Calculated properties

Task: estimate the CCSD(T) with measured sublimation enthalpies result for the reaction 2 WOCl4(g) → W(s) + WO2Cl2(g) + 3 Cl2(g).
Answer: ΔH_r at 298 K 6.63 eV